Calculated properties

[HSEsol] IrPtGe4, (110)-cut slab, t ≈ 8 Å, outermost Ir atoms replaced with Pd: density of states within about 0.2 eV of the Fermi level = 0.327 states/eV per atom
[r²SCAN+rVV10] SrGa2B2O7 [R32, rhombohedral], Ga-site Ge (Ge_Ga), 12.5% Ge-doped: net spin moment of the cell = 1 μB, largest spin moment on one atom = 0.158 μB
[r²SCAN+SOC] Sc5RuAu4 [P4/mmm, tetragonal], (110) surface plane, film 9.3 angstroms in thickness: density of states within about 0.2 eV of the Fermi level = 0.694 states/eV per atom
[r2SCAN] La2FeAlO6 [C2/m, monoclinic], Al-site Zn (Zn_Al), site fraction 1/4 (remark: not the ground state): calculated widest gap near the Fermi level = 0.458 eV, calculated gap between filled and empty levels = 0.000 eV
[LDA] SbAsP6 [R3, rhombohedral]: bulk modulus = 45 GPa
[PBEsol] TaCu3Zn2 [P4/mmm, tetragonal], neutral Zn antisite on the Cu site (Zn_Cu) (14-fold site), 24-atom simulation cell, with respect to the elemental phases: formation energy = 0.1 eV
[r2SCAN] BaZnGe, (11-20)-cut slab, t ≈ 9 Å, outermost Ba atoms replaced with La: work function = 3.4 eV
[HSE06] MnBiS2Cl [Pnma, orthorhombic], (010) surface plane, film 5.7 angstroms in thickness (remark: not the ground state): largest spin moment on one atom = 4.524 μB
[HSE06] Ga4SnSb2S [Fmm2, orthorhombic]: formation energy = -0.2 eV/atom
[r2SCAN] W5Ag2 [C2/m, monoclinic]: lattice constant a = 18.67 Å, lattice constant b = 4.516 Å, lattice constant c = 2.709 Å, density = 16.58 g/cm³, mean distance to the nearest neighbour = 2.690 Å, β of the conventional cell = 95.63 °
[PBEsol] TaB [Cmcm], Ti substituting for Ta, 1 in 14: density of states within about 0.4 eV of the Fermi level = 0.196 states/eV per atom
[HSE06+D3] CdI2-type vanadium(II) bromide [P-3m1, trigonal], 2D sheet, 2 layers thick (remark: not the ground state): mean distance to the nearest neighbour = 2.646 Å, height between the outermost atoms = 9.267 Å, mean spacing of the layers = 6.338 Å
[r²SCAN+rVV10] Cu2ZnSiSe4 (copper zinc silicon selenide) [Pmn21, orthorhombic], Cu-site Fe (Fe_Cu), site fraction 1/8: calculated widest gap near the Fermi level = 0.304 eV, calculated gap between filled and empty levels = 0.172 eV [observed: undoped Cu2ZnSiSe4 (wurtz-stannite, Pmn21): band gap 2.2 eV (indirect, E parallel to c, extrapolated to 0 K)]
[r²SCAN+rVV10] SrVZnF6 [P312, trigonal], (11-20) surface plane, film 8.1 angstroms in thickness: electron affinity = 2.7 eV
[r2SCAN] zincblende Si0.5Ge0.5, Ge-site Se (Se_Ge), site fraction 1/27 (remark: doubtful): substitution energy = 1.5 eV
[HSE06] Pd2CuSn4 [C2/m, monoclinic]: calculated band gap = 0.0 eV